DFT results

formula & system & method & remark & average reaction energy per adsorbate (uncoated surface and gas as reference, negative = favourable) [eV] \\
\hline
clean Ir(111) single-crystal surface & ordered monolayer of the phosphonic acid C6H2F5O3P (R-PO(OH)2 → RPO3H* + ½ H2, R = pentafluorophenyl), packing density 3.14 molecules/nm², 2 per supercell & BEEF-vdW on rev-vdW-DF2 geometries & not checked against measurements; a thicker slab probably binds a little more strongly & -1.02 \\